compound; symmetry; method; remark; ΔH_mix relative to InAl3Sb4 (Cm) and InAl3As4 (Cm) [meV/atom]
InAl3Sb3As; P1; r2SCAN+SOC; doubtful: it includes the strain energy of another functional's geometry; 19.70
Al3InSbAs3; P1, No. 1; r2SCAN+SOC; doubtful: it includes the strain energy of another functional's geometry; 22.56